Simulation summary

formula & case & method & remark & shortest bond from adsorbate H to surface Co [Å] \\
\hline
atomic H adsorbed on Si-terminated CoSi2(111) precovered with 3.4 acac per nm² & 1.49 nm² cell, acac: acetylacetonate & rev-vdW-DF2 & the surface itself rearranges; the layer rearranges into a lower form than its reference & 1.52 \\